Formula	Space group	Case	Functional	Remark	γ_surf [J m⁻²]
Ir3InAl2	P4/mmm	(110) surface, 4.2 Å film	MS1	doubtful: it includes the strain energy of another functional's geometry	2.3
Sc2GeTe4	P-1	(001) surface, 12.8 Å film	DFT (PBEsol)	-	0.9